First-principles data

According to LAK on r²SCAN geometries, AlP (F-43m) with Ge on 1.56% of the P sites (3.8×10²⁰ cm⁻³) (periodic array of neutral dopants, at the undoped r2SCAN lattice, site symmetry 3m, no spin-orbit coupling) (remark: not checked against measurements; another form is close in energy, and other methods may prefer it; the valence band edge is ill-defined) has a calculated band center of the lowest spin-minority impurity band in the band gap, measured from the valence band maximum of 0.15 eV, a calculated minimum energy of the lowest spin-minority impurity band in the band gap, measured from the valence band maximum of 0.00 eV, a calculated top of the lowest impurity band in the minority-spin channel in the band gap, measured from the valence band maximum of 0.30 eV, an electron occupation of the lowest spin-down (minority) impurity band in the gap of 100 %, a percentage of the lowest minority-spin impurity band in the gap residing on Ge of 29 % and a weight of the lowest minority-spin in-gap impurity band on the atoms neighboring Ge of 15 %.